Compound	Symmetry	Case	Functional	Remark	Result
Al7BN8	Cm	phosphorus substituting for aluminum (P_Al), an ordered alloy, on the 4b site with 4 N neighbours at a mean 1.88 Å	r²SCAN	this charge state isn't settled	closest phosphorus–nitrogen distance, charge state +2 1.61 angstrom; off-centre displacement of the P atom at charge +2 0.13 angstrom; closest phosphorus–nitrogen distance, charge state 0 1.74 angstrom; off-centre displacement of the P atom at charge 0 0.21 angstrom; closest phosphorus–nitrogen distance, charge state -2 1.78 angstrom; off-centre displacement of the P atom at charge -2 0.68 angstrom
Al3YN4	Cm	phosphorus substituting for yttrium (P_Y), an ordered alloy	HSE06	-	closest phosphorus–nitrogen distance, charge state +2 1.66 angstrom; off-centre displacement of the P atom at charge +2 0.04 angstrom; closest phosphorus–nitrogen distance, charge state 0 1.67 angstrom; off-centre displacement of the P atom at charge 0 1.02 angstrom
ScAl7N8	Cm	P on Sc's site, an ordered alloy	DD-RSH-CAM	-	closest phosphorus–nitrogen distance, charge state +2 1.68 angstrom; off-centre displacement of the P atom at charge +2 0.05 angstrom; closest phosphorus–nitrogen distance, charge state 0 1.75 angstrom; off-centre displacement of the P atom at charge 0 0.05 angstrom
Al7GaN8	Cm	phosphorus substituting for nitrogen (P_N), an ordered alloy, on the 2a site with 3 Al + 1 Ga neighbours at a mean 1.91 Å	r²SCAN	-	closest phosphorus–nitrogen distance, charge state +6 1.71 angstrom; off-centre displacement of the P atom at charge +6 1.65 angstrom; closest phosphorus–aluminum distance, charge state +1 2.21 angstrom; off-centre displacement of the P atom at charge +1 0.03 angstrom; closest phosphorus–aluminum distance, charge state 0 2.17 angstrom; off-centre displacement of the P atom at charge 0 0.04 angstrom